According to hybrid DFT (HSE06), the Ba-Ti pair (BaHf–TiHf) in monoclinic HfO2 (space group No. 14) (charge -1, spin 1/2, about C1 symmetry, nucleus: O with 1 Ti at 1.85 Å, 1 O at 2.04 Å, 1 Hf at 2.12 Å and 1 Ba at 2.51 Å, 2.04 Å from the atom with the most spin) (remark: this charge is never the stable one) has a ¹⁷O A_iso of -75.2 MHz, a ¹⁷O anisotropic hfi parameter (A∥ − a)/2 of -59.3 MHz, an eQV_zz/h at the ¹⁷O nucleus of -4.81 MHz, an asymmetry of the EFG tensor of 0.71, a Voronoi atomic spin population ρ of 0.359 electrons and a PAW-sphere s spin population of the atom of 0.011 electrons.